DFT results

Compound; Space group; Functional; Formation enthalpy [eV atom⁻¹]; measured
Pd₂Tc; Immm; GGA-PBEsol; 0.03; -
Ni₂LiP₂; I4/mmm; r2SCAN meta-GGA; -0.65; -
GaLiNa₂F₆; R3; r2SCAN meta-GGA; -3.04; -
Al₃AsSe₃; Cm; r2SCAN+rVV10; -0.87; -
gold(III) phosphate; Ibam; vdW-DF3-opt2; -1.36; -
Pd₃Ba₂Ge₅; Ibam; r2SCAN meta-GGA; -0.62; -
ThAu₂Tl₂Te₄; C2/m; r2SCAN+rVV10; -0.63; -
Al₉Co₂Ba; P6/mmm; r2SCAN meta-GGA; -0.42; -
Pd₃La₇; P6₃mc; r2SCAN meta-GGA; -0.53; -
tungsten oxytribromide; C2/m; r2SCAN meta-GGA; -1.09; WOBr3 (phase not stated): formation enthalpy -1.09 eV/atom (single crystal)
YCsO₂; P6₃mc; r2SCAN meta-GGA; -2.86; -
AlTi₂B₂; Cmmm; r2SCAN meta-GGA; -0.83; -
Ti2Ni2InSb; P-4m2; r2SCAN meta-GGA; -0.55; -
GaHgF₄; P-1; r2SCAN meta-GGA; -2.35; -
AlTc₂Hf; Fm-3m; GGA-PBEsol; -0.30; -
PdSn; Pnma; r2SCAN+rVV10; -0.53; -
BeK₄Sb₂; R-3m; r2SCAN meta-GGA; -0.50; -
AlScAc₂O₆; Fm-3m; r2SCAN+rVV10; -3.78; -
BeMoTiGe; P2₁/m; r2SCAN meta-GGA; -0.40; -
rhombohedral CsGeCl3; R3m; GGA-PBEsol; -1.41; -
LiGaH4; Cmcm; r2SCAN+rVV10; -0.15; -
SnLa; Cmcm; r2SCAN meta-GGA; -0.92; -
Cu₃K₂S₃; P6₃/mcm; r2SCAN+rVV10; -0.71; -
BiCaO₂Cl; P2₁/m; r2SCAN meta-GGA; -2.24; -
Ti2Be2InC2; R-3m; r2SCAN meta-GGA; -0.46; -
Sn₂Tl₂Se₃; R-3m; GGA-PBE; -0.41; -
germanium diiodide; Pnma; r2SCAN+D4; -0.27; GeI2 (P-3m1): formation enthalpy -88.002 kJ/mol (298 K)
ZnCuLiSi; F-43m; GGA-PBE; -0.11; -
GaNH₂F₂; C2/m; r2SCAN+rVV10; -1.58; -
NbK₃Se₄; I-43m; HSE06 hybrid DFT; -1.22; -
Ga₄As₃P; P-43m; r2SCAN+rVV10; -0.45; -
LaC2; Cmcm; r2SCAN meta-GGA; -0.22; LaC2 (I4/mmm): formation enthalpy -17 kcal/mol (298 K)